Calculated properties

1. Fe7InN2 in Fm-3m, double counting: fixed, kelvin: 600: r2SCAN+DMFT at 600 K with a fixed double counting magnetic-ion contribution to the states at the poorer edge of the DMFT gap (0 if there is no gap or a wide band sets it) 0.00 %
2. Fe3CoAl4 in P4/mmm, double counting: fixed, kelvin: 600: r2SCAN+DMFT at 600 K with a fixed double counting magnetic-ion contribution to the states at the poorer edge of the DMFT gap (0 if there is no gap or a wide band sets it) 0.00 %
3. hexagonal ZrMn2 in P6_3/mmc, double counting: following, kelvin: 600: r2SCAN+DMFT at 600 K magnetic-ion contribution to the states at the poorer edge of the DMFT gap (0 if there is no gap or a wide band sets it) 0.00 %
4. orthorhombic MnFe2Sn3 in Cmmm, double counting: fixed, kelvin: 600: r2SCAN+DMFT at 600 K with a fixed double counting magnetic-ion contribution to the states at the poorer edge of the DMFT gap (0 if there is no gap or a wide band sets it) 0.00 %
5. Fe2IrGa in F-43m, double counting: fixed, kelvin: 600: r2SCAN+DMFT at 600 K with a fixed double counting magnetic-ion contribution to the states at the poorer edge of the DMFT gap (0 if there is no gap or a wide band sets it) 0.00 %
6. tetragonal Tc3Ni9Ga3Al in P4/mmm, double counting: fixed, kelvin: 600: r2SCAN+DMFT at 600 K with a fixed double counting magnetic-ion contribution to the states at the poorer edge of the DMFT gap (0 if there is no gap or a wide band sets it) 0.00 %
7. hexagonal vanadium digermanide (VGe2) in P6_222, double counting: fixed, kelvin: 600: r2SCAN+DMFT at 600 K with a fixed double counting magnetic-ion contribution to the states at the poorer edge of the DMFT gap (0 if there is no gap or a wide band sets it) 0.00 %
8. orthorhombic NbMoO4 in Cmmm, double counting: fixed, kelvin: 600: r2SCAN+DMFT at 600 K with a fixed double counting magnetic-ion contribution to the states at the poorer edge of the DMFT gap (0 if there is no gap or a wide band sets it) 0.00 %